Calculated properties

RPBE//rev-vdW-DF2 run on SiFN(CH3)2* ⟶ SiN(CH3)2* + F* at the Ni-terminated (100) facet of δ-phase Ni2Si (lattice constants b < a < c) finished: forward barrier E_a,fwd, referenced to the adsorbed reactant = 1.38 eV
r2SCAN ΔSCF on r2SCAN+rVV10 geometries run on bare Mo(110), O atom (bonded to C and Al, and to 2 Mo of the surface) of intact adsorbed AlMe2(OiPr), coverage 0.89 per nm² (remark: not checked against measurements; at best metastable, as a reacted form is lower) finished: core-level O 1s binding-energy shift (relative to O bonded to C and Al in gaseous AlMe2(OiPr), after adding the adsorbate-free surface's work function) = -0.07 eV, initial-state part of the O 1s shift (relative to O bonded to C and Al in gaseous AlMe2(OiPr), after adding the adsorbate-free surface's work function) = 2.80 eV, final-state (screening) part of the O 1s shift (relative to O bonded to C and Al in gaseous AlMe2(OiPr), after adding the adsorbate-free surface's work function) = -2.87 eV
ωB97X-D3(BJ) run on gaseous FeF(CO)⁻, triplet, anion of: carbonylfluoroiron finished: distance between Fe and F = 1.852 Å, distance between Fe and C = 1.713 Å, C–Fe–F angle = 180 deg
harmonic transition-state theory on optB88-vdW//rev-vdW-DF2 run on the reaction acac* → CH3C(O)CHC(CH2)O* + H* on Ru(10-15), acac: acetylacetonate (remark: the same calculation in rev-vdW-DF2 missed its lab check on barriers) finished: log10 k_fwd (s⁻¹) at 200 °C = 8.2, log10 k_fwd (s⁻¹) at 300 °C = 9.0, log10 k_fwd (s⁻¹) at 400 °C = 9.6, log10 of the reverse rate constant in s⁻¹ at 300 °C, per site at unit coverages = 6.0
ωB97M-V//r2SCAN+rVV10 run on CH4 adsorbed at the fluorinated (0001) face of α-Al2O3, 15.3 bridging F per square nanometre, coverage 0.73 per nm², intact (remark: not checked against measurements) finished: adsorption energy (negative if bound) = -0.12 eV
PBEsol + a Boltzmann size-effect model run on Au2Nb (space group P6/mmm, No. 191), (0001) top surface, current along [11-20], single crystal with fully diffuse surfaces (remark: not checked against measurements; its bulk resistivity comes from a calculation that missed its lab check; the phonons aren't converged; the lattice has imaginary phonons at 295 K in one or more functionals) finished: resistivity at 295 K for a film thickness of 5 nm = 47.4 μΩ-cm, resistivity at 295 K for a film thickness of 10 nm = 36.7 μΩ-cm, resistivity at 295 K for a film thickness of 20 nm = 30.5 μΩ-cm
PBEsol + Boltzmann transport with electron-phonon scattering run on Ba (space group Cmcm, No. 63), axes a < c < b (remark: the structure isn't fully relaxed; the lattice has imaginary phonons at 295 K in one or more functionals; the phonons aren't converged) finished: phonon-limited electrical resistivity along a at 295 K = 55.2 μΩ-cm, electron-phonon resistivity at 295 K along [010] = 55.1 μΩ-cm, phonon-limited electrical resistivity along c at 295 K = 81.6 μΩ-cm, electron-phonon resistivity ρ_e-ph at 295 K (inverse of the orientationally averaged conductivity) = 61.8 μΩ-cm, phonon-limited electron mean free path at 295 K, calculated as ρλ divided by the phonon-limited resistivity = 4.10 nm
r2SCAN run on Al2Au (space group Fm-3m, No. 225), V_Al–N complex (remark: not checked against measurements) finished: log10 of the vacancy concentration per host atom required to trap 50% of the N at 100 °C = -18.0, log10 of the vacancy concentration per host atom required to trap 50% of the N at 400 °C = -9.9, log10 of the vacancy concentration per host atom required to trap 50% of the N at 800 °C = -6.1
r2SCAN+rVV10//rev-vdW-DF2 run on reaction Ir(cod)* → Ir(cyclo[CCH2CH2CHCHCH2CH2CH])* + H* on Ir(211), cod: 1,5-cyclooctadiene (remark: this method puts whole depositions too far uphill) finished: surface reaction energy ΔE, each adsorbate in its own cell = -0.75 eV
r2SCAN+rVV10 run on HfO2 with the monoclinic P21/c structure, Ba acceptors on 3.12% of the cation sublattice, O-site vacancies (1.56%) providing charge compensation, clamped to the polar phase's (001) plane at -3% biaxial strain, in its own lowest orientation, one quasi-random Hf31BaO63 cell finished: mean Ba charge state from Bader partitioning, positive for electron loss = 1.52 e, mean Hf charge state from Bader partitioning, positive for electron loss = 2.70 e, mean O charge state from Bader partitioning, positive for electron loss = -1.35 e
ωB97M-V//ωB97X-D3(BJ) run on gas-phase dissociative ionization e⁻ + GeMe2(SiH3) → GeMe(SiH3)⁺ + CH3 + 2 e⁻ (remark: not checked against measurements) finished: E_th (thermochemical, 0 K) = 9.87 eV
HSE06-D3//r2SCAN+rVV10 run on Si(nPr)Cl3 adsorbed on bare monoclinic WO3(001), coverage 0.92 per nm², reacted: split into SiC3H7Cl2 (on O and W) and Cl (on W), 1 Si-Cl bond opened (remark: not checked against measurements; other products may be lower) finished: E_ads for reactive adsorption from the gas phase (negative if exothermic) = -1.10 eV
RPBE on rescaled rev-vdW-DF2 geometries run on Sn_Rh in RhSi(011) (structure type MnP, Si termination, depth 0.8 Å), axes b < a < c, Sn relaxes off the site (remark: the same calculation in rev-vdW-DF2 missed its lab check on pure metals) finished: substitution energy E_sub (Sn from solid α-Sn, Rh to solid Rh) = 1.52 eV
rev-vdW-DF2 on r2SCAN+rVV10 geometries run on one Ag atom on free-standing monolayer 1H-MoS2 with two S vacancies, one in each face and as close as they can be, at 6% biaxial tension (remark: the same calculation in r2SCAN+rVV10 missed its lab check) finished: binding energy at the global-minimum site with respect to the free atom, positive if bound = 2.78 eV, transition-state energy for penetration relative to the free atom = -1.47 eV, energy of the most strongly bound site measured from the adatom state on the pristine sheet = -1.78 eV, E_TS for penetration vs. adatom on the pristine sheet = -0.48 eV
a collision-limit estimate on PBE0-D3(BJ) run on the gas-phase reaction AlMe2(NEt2) → AlMe2 + NEt2 (remark: not checked against measurements) finished: log10 k_∞ (s⁻¹), upper bound, 200 °C = -21.2, log10 k_∞ (s⁻¹), upper bound, 300 °C = -14.1, log10 k_∞ (s⁻¹), upper bound, 400 °C = -9.1
transition-state theory on r2SCAN+rVV10 run on a-SiCN:H with 39 at.% H (modeled as Si36N22C28H54), reaction Si-CH3 + H2 → Si-H + CH4 of one molecule with one Si-CH3 bond, at one 1.88 Å bond picked as typical, with the attacked Si bonded to 4 C, and the leaving C to 3 H and 1 Si at angles of 107°, 113° and 115° to the bond (remark: not checked against measurements; the glass is a bond-switching model; other bonds change too; no tunnelling or back reaction) finished: decadic logarithm of the kinetic prefactor in s⁻¹ with the zero-point vibrational term at 25 °C = 9.3, decadic logarithm of the rate coefficient in s⁻¹ for a molecule in the site neighbouring the bond at 400 °C = -13.4, log10 of the reaction rate per bond in s⁻¹ at 400 °C, in equilibrium with the gas at 1 bar = -15.6, decadic logarithm of the kinetic prefactor in s⁻¹ with the zero-point vibrational term at 400 °C = 9.3, decadic logarithm of the rate coefficient in s⁻¹ for a molecule in the site neighbouring the bond at 900 °C = -3.9, log10 of the reaction rate per bond in s⁻¹ at 900 °C, in equilibrium with the gas at 1 bar = -6.0
PBEsol run on polar Pca2₁ orthorhombic HfO2, (111) film at -3% biaxial strain (remark: not checked against measurements) finished: cell parameter a = 5.158 Å, unit-cell dimension along the b axis = 4.966 Å, lattice constant c = 4.996 Å
optB88-vdW//rev-vdW-DF2 run on reaction Al(N(CH3)2)(iPr-amd)* → Al(N(CH3)2)* + iPr-amd* on Al/Co-terminated CoAl(110), iPr-amd: N,N'-diisopropylacetamidinate (remark: this method puts whole depositions too far uphill) finished: surface reaction energy ΔE, each adsorbate in its own cell = 0.58 eV
r2SCAN run on a-In–Ga–Zn–O with cation ratio In:Ga:Zn = 3:1:1, 42 In atoms, defect-free, quenched sample 2 (remark: not checked against measurements; a learned potential made the glass) finished: initial-state In 1s core-electron binding energy (CEBE) relative to the mean of all In atoms, averaged across the 15 with bonds to 5 O = 0.10 eV, initial-state In 1s core-electron binding energy (CEBE) relative to the mean of all In atoms, averaged across the 25 with bonds to 6 O = -0.09 eV
ωB97M-V//ωB97X-D3(BJ) run on gas-phase ion-pair dissociation e⁻ + CF2ClBr → CF2Br⁺ + Cl⁻ + e⁻ (remark: not checked against measurements) finished: E_th (thermochemical, 0 K) = 8.16 eV
r2SCAN+rVV10 run on adsorbed Ru monomer at a type-B step (triangular microfacet) on Co(0001) (remark: this method missed its lab check on barriers) finished: diffusion barrier for hops on the terrace above the step = 0.042 eV, activation energy for adatom hopping along the foot of the step = 0.352 eV, interlayer hopping barrier E_a, upper step edge → lower terrace = 1.303 eV, E_ES (hopping), descent saddle relative to terrace saddle = 1.109 eV, step-edge (Ehrlich–Schwoebel) barrier for interlayer exchange, descent saddle minus terrace saddle = -0.198 eV
transition-state theory on ωB97M-V//r2SCAN+rVV10 run on a-Si2N2O (NH2: 1.7 nm⁻², OH: 3.4 nm⁻², NH: 3.4 nm⁻²), reaction N-H* + GeCl4 → N-GeCl3* + HCl, 1.18 nm² cell, gas at 10 Pa (remark: r2SCAN+rVV10 missed its lab check on sticking probabilities; its edge-sharing tetrahedra may be unusually reactive; one patch of a glass that a learned potential made; the slab has a lower form) finished: log10 of the backward rate constant (s⁻¹) at 250 °C = 6.1, log10 of the reaction probability at 250 °C = -6.3
rev-vdW-DF2 run on an adlayer of NH2 on Si/Ti-terminated C54-TiSi2(131) (axes a < b < c), 1.11 nm² cell (remark: not checked against measurements; lies above a mixture of thinner and denser layers in rev-vdW-DF2) finished: average formation energy per adsorbate at a coverage of 12.7 nm⁻², relative to gas-phase NH3 and H2 = -0.37 eV
r2SCAN-D4/SMD//B3LYP-D4 run on the aqueous cleavage of the Si-Ge bond of Si(GeH3)2(OH)-GeH3 (a cluster model of SiGe) by F⁻, 3 further explicit waters, etchant at 1 mol/L, associative path (remark: this method missed its lab check; ωB97M-V's barriers for Ge and SiGe are far above those from measured etch rates) finished: free energy of activation ΔG_act (25 °C, max. rise from reactants or any prior minimum) = 43.0 kJ/mol, log10 of the reaction rate per bond in 1/s from the Eyring equation at 25 °C with 1 M etchant = 5.3
CCSD(T)//ωB97X-D3(BJ) run on gas-phase dissociative ionization e⁻ + ZrCl(OMe) → Zr(OMe) + Cl⁺ + 2 e⁻ (remark: not checked against measurements; a ground state's spin is unsure) finished: E_th (thermochemical, 0 K) = 17.89 eV
HSE06 on r2SCAN geometries run on a-In–Ga–Zn–O with cation ratio In:Ga:Zn = 2:1:3, Zn atom (bonded to 4 O; 3.94 Å from the defect) at an O vacancy holding two H (charge 0; as two H on metals; the missing O was bonded to 1 In, 1 Ga and 2 Zn; nearest metals Ga at 1.9 Å, Zn at 2.1 Å, Zn at 2.1 Å, In at 2.4 Å and Zn at 3.3 Å) (remark: such values missed their lab check; a learned potential made the glass) finished: zinc-67 quadrupolar coupling C_Q = 29.2 MHz
RPBE + transition-state theory with r2SCAN vibrations run on RhAl (space group Pm-3m), interstitial Al (remark: the same calculation in r2SCAN missed its lab check on diffusion in compounds; a lower path may exist) finished: log10(D_defect / cm² s⁻¹) at 300 °C = -4.6
ωB97M-V/SMD//B3LYP-D4 with no outer waters run on complexation equilibrium [In(CH3N5)(OH)(H2O)4]²⁺ + CH2N5⁻ ⇌ [In(CH2N5)(CH3N5)(OH)(H2O)3]⁺ + H2O in water, ligand, in any protonation state: 5-aminotetrazolate (remark: this method missed its lab check; the method's mean absolute error on like measurements is 8.1 log units) finished: log stability constant (log₁₀ K) at 25 °C = 6.8, standard-state reaction Gibbs free energy (25 °C) = -38.5 kJ/mol
HSE06 run on oxygen vacancy (V_O) in amorphous indium gallium zinc oxide with In:Ga:Zn = 1:1:4, mean over 4 sites with 1 In + 1 Ga + 2 Zn around the O site (remark: a learned potential made the glass; not checked against measurements) finished: lowest single-hop migration barrier of the vacancy in charge state +2 = 0.85 eV
HSE06 run on interstitial H in a TaC(001)/m-HfO2(001)/TaC(001) stack, 3.8 Å inside the electrode from interface 2, 7.5×10¹³ per cm² (remark: one site in one model) finished: atoms-in-molecules (AIM) net charge on the hydrogen atom = -0.17 e
r2SCAN on HSE06 geometries run on alpha-quartz SiO2 (space group P3221), B on Si's site next to Ge on Si's site, charge 0, spin 1/2, about C1 symmetry, nucleus: Si with 4 O at 1.61 to 1.62 Å, 4.35 Å from the atom with the most spin (remark: the isotropic part lacks core polarization) finished: ²⁹Si Fermi contact term = 1.54 MHz, ²⁹Si anisotropic HFCC A_aniso (A∥ = A_iso + 2A_aniso) = -0.14 MHz
r2SCAN+rVV10 run on amorphous Al2SiO5, reaction Si-O + H2O → Si-OH + H-O of one molecule with one Si-O bond, at one 1.6 Å bond picked as typical, with the attacked Si bonded to 4 O, and the leaving O to 2 Si at an angle of 137° to the bond (remark: a learned potential made the glass; other bonds change too; the attacked bond doesn't fully break) finished: zero-point energy correction to the reaction energy (relative to the free gas and the empty glass) = 0.14 eV